At the HSE level, Sr3Ca3As4P2 [P-62m, hexagonal] shows a mixing energy relative to Ca3As2P and Sr3As2P in the P-62m structure of 10.58 meV atom⁻¹.